Calculated properties

gaseous GeMe3(NMe2), name: (dimethylamino)trimethylgermane; G0W0@ωB97X-D3(BJ)//ωB97X-D3(BJ) (remark: not checked against measurements); binding energy of occupied level 12, counted from the highest, with levels of like energy grouped: 20.1 eV; binding energy of occupied level 13, counted from the highest, with levels of like energy grouped: 22.0 eV; binding energy of occupied level 14, counted from the highest, with levels of like energy grouped: 22.7 eV; binding energy of occupied level 15, counted from the highest, with levels of like energy grouped: 22.9 eV; binding energy of occupied level 16, counted from the highest, with levels of like energy grouped: 27.2 eV